First-principles data

r²SCAN+rVV10 with HSE06 band edges predicts that the SnSe(100) [Pnma]/InSb(111)A interface has a valence band offset Ev(SnSe) − Ev(InSb) of -0.498 eV.

r²SCAN+rVV10 gives a HfSe2/Mo0.5W0.5S2 van der Waals heterostructure an interlayer binding energy per unit area of 15.6 meV/Å^2, an interlayer separation of 3.44 Å and an interfacial dipole shift of 0.00707 eV.

r²SCAN+rVV10 with HSE06 band edges predicts that a PtTe2/In2Se3-up van der Waals heterostructure (remark: unreliable, as it has next to no gap; this method failed a lab check: barrier for holes) has a valence band offset Ev(In2Se3-up) − Ev(PtTe2) of -1.94 eV.

r²SCAN+rVV10 with HSE06 band edges gives the SiC(100) [F-43m]/BaO(100) interface a valence band offset Ev(SiC) − Ev(BaO) of -0.533 eV and a conduction band offset Ec(SiC) − Ec(BaO) of -1.54 eV.

DFT (r2SCAN) gives CuThAs2 (P4/nmm) an enthalpy of formation of -0.91 eV per atom.

HSE06+SOC predicts that the In0.5Al0.5As/In0.6875Al0.3125As heterojunction (substrate: InAs(110)) has a conduction band offset Ec(In0.6875Al0.3125As) − Ec(In0.5Al0.5As) of -0.133 eV, a valence band offset Ev(In0.5Al0.5As) − Ev(In0.6875Al0.3125As) of -0.0364 eV, a theoretical band gap Eg of In0.5Al0.5As of 0.816 eV and a theoretical band gap Eg of In0.6875Al0.3125As of 0.647 eV.

r²SCAN+rVV10 predicts that Cu(100) grown on TeO2(101), fit 2 has a minimum distance across the interface d_min of 2.00 Å and an interface dipole (ID) of 0.201 eV.

r²SCAN+rVV10 with HSE06 band edges gives monolayer PdSe2 on NiTe2 (remark: this method failed a lab check: a barrier's change between two contacts, against spectra) a φBn of 0.942 eV and a φBp of 1.30 eV.

r²SCAN+rVV10 gives BL VAgP2Se6 (remark: this method failed a lab check: work of separation) a separation work of 0.262 J m⁻².

r²SCAN+rVV10 predicts that Si3Ge(110) [diamond structure (100)] grown on orthorhombic BaTiO3(100), fit 2 has an interface separation energy of 1.76 J m⁻², a minimum distance across the interface d_min of 1.65 Å and an interface dipole (ID) of 0.383 eV.

DFT (r2SCAN) gives NiW/a-Al2O3 (remark: a learned potential made the glass; this method failed a lab check: effective work function on HfO₂) an effective work function of 4.20 eV.

HSE06+SOC gives the GaAs0.0625Sb0.9375/In0.9375Ga0.0625As heterojunction (substrate: GaSb(001)) a conduction band offset Ec(In0.9375Ga0.0625As) − Ec(GaAs0.0625Sb0.9375) of -0.787 eV, a valence band offset Ev(GaAs0.0625Sb0.9375) − Ev(In0.9375Ga0.0625As) of 0.528 eV, a theoretical band gap Eg of GaAs0.0625Sb0.9375 of 0.500 eV and a theoretical band gap Eg of In0.9375Ga0.0625As of 0.241 eV.

r²SCAN+rVV10 predicts that rhombohedral BaTiO3(11-20) grown on ZnGeAs2(101), fit 2 has an interface separation energy of 0.716 J m⁻², a minimum distance across the interface d_min of 1.94 Å and an interface dipole (ID) of -1.01 eV.

r²SCAN+rVV10 with HSE06 band edges gives AuSn4(010) on CdO(100) (remark: this method failed a lab check: a barrier's change between two metals on one substrate) a φBn of -1.13 eV and a φBp of 2.01 eV.

r²SCAN+rVV10 with HSE06 band edges predicts that a CaFI/PtTe2 van der Waals heterostructure has a conduction band offset Ec(CaFI) − Ec(PtTe2) of 2.04 eV.

r²SCAN+rVV10 predicts that LaGa2(0001) grown on Ti5Si3(0001) has an interface separation energy of 3.36 J m⁻², a minimum distance across the interface d_min of 2.56 Å and a work function of LaGa2 minus that of Ti5Si3 of 1.42 eV.